Calculated properties

crystal & space group & theory & result \\
\hline
C$_{4}$H$_{14}$F$_{5}$N$_{2}$Sc & #72 & r²SCAN+rVV10 & hole eff. mass (a direction) 2.6 m_e; m$_{h}$* along c 14 m_e; effective hole mass parallel to b 15 m_e \\
Ga$_{3}$Na$_{3}$GeO$_{8}$ & #166 & r2SCAN & m$_{h}$* (ab plane) 1.2 m_e \\
BiHo$_{2}$Rb$_{3}$S$_{6}$ & #12 & r²SCAN+rVV10 & hole eff. mass (a direction) 1.0 m_e; effective hole mass parallel to b 1.2 m_e; hole effective mass m$_{h}$* normal to the (001) plane 13 m_e \\
TiCuPSe$_{5}$ & #2 & r²SCAN+rVV10 & hole eff. mass (a direction) 0.47 m_e; hole effective mass at 18° from [011] 23 m_e \\
Al$_{4}$CdSb$_{4}$S & #160 & r²SCAN+rVV10 & m$_{h}$* (ab plane) 0.39 m_e; m$_{h}$* along c 7.7 m_e \\
OsLiCsCl$_{6}$ & #149 & r²SCAN+rVV10 & m$_{h}$* (ab plane) 9.0 m_e; m$_{h}$* along c 24 m_e \\
CaGeSe$_{2}$ & #123 & r2SCAN & m$_{h}$* (ab plane) 0.086 m_e; m$_{h}$* along c 0.11 m_e \\
SnS & #2 & r²SCAN+rVV10 & hole effective mass at 2° from [1$\bar{1}$0] 0.16 m_e; hole effective mass at 10° from [111] 0.39 m_e; hole mass 20° off the ab-plane normal 0.82 m_e \\
TiPdTeO$_{6}$ & #163 & r2SCAN & m$_{h}$* (ab plane) 4.1 m_e; m$_{h}$* along c 12 m_e \\
ScCuOSe & #129 & r2SCAN & m$_{h}$* (ab plane) 0.56 m_e; m$_{h}$* along c 2.2 m_e \\
FrCmS$_{2}$ & #166 & r²SCAN+rVV10 & m$_{h}$* (ab plane) 1.0 m_e; m$_{h}$* along c 9.7 m_e \\
C19H14NOPS & P-1 & r²SCAN+rVV10 & hole eff. mass (a direction) 9.4 m_e; effective hole mass along a direction 14 degrees from the crystallographic b axis 21 m_e \\
V$_{2}$HfO$_{6}$ & #12 & r²SCAN+U & effective hole mass parallel to b 2.2 m_e; hole eff. mass (a direction) 13 m_e \\
Ga$_{2}$InTlBr$_{8}$ & #119 & r²SCAN+rVV10 & m$_{h}$* (ab plane) 0.88 m_e; m$_{h}$* along c 12 m_e \\
NbRb$_{2}$F$_{6}$ & #164 & r2SCAN & m$_{h}$* (ab plane) 44 m_e \\
HfBaS$_{3}$ & #167 & r2SCAN & m$_{h}$* (ab plane) 1.3 m_e; m$_{h}$* along c 1.3 m_e \\
alpha-CuNaPO$_{4}$ & - & r2SCAN & hole eff. mass (a direction) 6.1 m_e; effective hole mass parallel to b 9.7 m_e; m$_{h}$* along c 9.8 m_e \\
PbLiRbS$_{2}$ & #12 & r²SCAN+rVV10 & hole effective mass m$_{h}$* at 3° from [100] 1.4 m_e; effective hole mass parallel to b 2.1 m_e; hole mass 3° off the ab-plane normal 18 m_e \\
VBO$_{4}$ & #2 & r2SCAN & hole effective mass m$_{h}$* at 7° from [100] 2.9 m_e; hole effective mass at 13° from [01$\bar{1}$] 11 m_e; hole effective mass at 19° from [011] 16 m_e \\
KCaLaCl6 & P-31c & r²SCAN+rVV10 & m$_{h}$* (ab plane) 15 m_e; m$_{h}$* along c 2.5 m_e \\
NpCa$_{4}$N$_{4}$ & #12 & r2SCAN & effective hole mass parallel to b 2.0 m_e; hole effective mass m$_{h}$* at 13° from the (100) normal 2.8 m_e; effective mass of holes at 13° to the c-axis 14 m_e \\
BiTl$_{3}$Sb$_{2}$Te$_{6}$ & #12 & r²SCAN+rVV10 & hole mass 4° off the ab-plane normal 0.19 m_e; hole effective mass perpendicular to that direction 0.11 m_e \\
YEr$_{2}$Li$_{3}$Se$_{6}$ & #12 & r2SCAN & hole effective mass m$_{h}$* normal to the (001) plane 0.36 m_e; hole eff. mass (a direction) 1.8 m_e; effective hole mass parallel to b 1.8 m_e \\
ReCs$_{3}$Cl$_{2}$F$_{6}$ & #12 & r2SCAN & hole mass 2° off the ab-plane normal 17 m_e \\